Computed values

We ran r2SCAN+rVV10 on free-standing monolayer 1H-MoS2 with one Re_Mo substitutional defect and one adsorbed Sn atom (activated state for permeation through the membrane) and found that its shortest Sn-Mo distance is 2.65 angstrom and its deformation energy of the sheet is 8.12 eV.